First-principles data

hexagonal Ni7Al2Ga2 in P-6m2 | PET-OMat-S (machine-learned potential) | shear modulus (Hill average): 52.29 GPa | Young's modulus (Hill average): 140.8 GPa | elastic constant C11: 256.7 GPa | elastic constant C12: 146.9 GPa | elastic constant C13: 71.10 GPa | elastic constant C33: 284.7 GPa
orthorhombic TaNbO5 in Pmc21 | PET-MAD-S 1.6 (machine-learned potential) | volume: 17.9 Å³/atom
trigonal SrCa2F6 in P-3m1, -1.2% biaxial strain in the (0001) plane | PBEsol (remark: without LO-TO splitting) | highest zone-center phonon: 392 cm-1
tetragonal SrCaZr2O6 in P4/mmm | LDA+U | electron effective mass: 0.48 m_e
monoclinic VPtSe4 in P2/m | HSE06 | magnetic moment: 0.27 μB/atom
tetragonal TaRe2 in I4/mmm | LDA | volume: 15.2 Å³/atom
tetragonal HfW2MoN2 in P4mm | SevenNet-0 (machine-learned potential) | shear modulus (Hill average): 81.82 GPa | Young's modulus (Hill average): 223.2 GPa | elastic constant C11: 335.8 GPa | elastic constant C12: 245.4 GPa | elastic constant C13: 220.2 GPa | elastic constant C33: 423.7 GPa
HfZr2O6 in P-3m1 | HSE06 | calculated smallest direct gap: 5.331 eV
tetragonal MgCdSn2P4 in I-4, +3% biaxial strain in the (001) plane, other dimensions held | HSE06@PBE | calculated band gap: 1.24 eV
monoclinic Mo3Nb2Cr3N8 in Pm | PBEsol (remark: not the ground state) | formation energy: -0.64 eV/atom
InAl3O6 in Cm, on the lattice of InGa3O6 | PBEsol | electron effective mass: 0.28 m_e
rhombohedral LuNbO2 in R-3m | MACE-MPA-0 (machine-learned potential) | volume: 12.3 Å³/atom
monoclinic CdMnTe2 in Cm | LDA (VWN) | magnetic moment: 0.00 μB/atom
orthorhombic Mn3Co3Ga2N2 in Pmmm | MACE-MPA-0 (machine-learned potential) | volume: 10.9 Å³/atom
half-Heusler TiPtGe in F-43m, +0.8% uniaxial strain along [001] | PBEsol | energy relative to the unstrained cell: 0.330 meV/atom | uniaxial stress, positive in tension: 0.914 GPa
RuSe2 in Pnnm | PBEsol | bulk modulus: 150 GPa